We ran DFT (r2SCAN) on a native C interstitial neighboring Si-site Sc in 4H-SiC (P63mc) (4H, Q = +1, Si–C bonds of 1.88–1.89 Å (4 bonds) at the Si site and 1.89 Å (4 bonds) at the C site) (remark: such values missed their lab check; the frozen core may make Si's shifts 10 to 20% too large) and found that its Si 2p binding energy shift relative to defect-free bulk in the initial-state approximation (single atom 2.8 Å from the defect centre) is 0.68 eV, its Si 2p binding energy shift relative to defect-free bulk in the initial-state approximation (single atom 2.9 Å from the defect centre) is 0.15 eV, its initial-state Si 2p BE shift vs. the perfect crystal (avg. of 2 atoms, 3.1 Å from defect center) is 0.79 eV, its initial-state Si 2p BE shift vs. the perfect crystal (avg. of 2 atoms, 3.5 Å from defect center) is 0.30 eV, its Si 2p binding energy shift relative to defect-free bulk in the initial-state approximation (single atom 3.7 Å from the defect centre) is 0.35 eV and its Si 2p binding energy shift relative to defect-free bulk in the initial-state approximation (single atom 4.6 Å from the defect centre) is 0.64 eV.